Compound  Theory  n-type SBH [eV]  measured
Hf (0001) coating on 4H-structured SiC (11−20)  r2SCAN+rVV10 with HSE06 band edges  1.43  Hf on SiC (6H): Schottky barrier for electrons 0.97 eV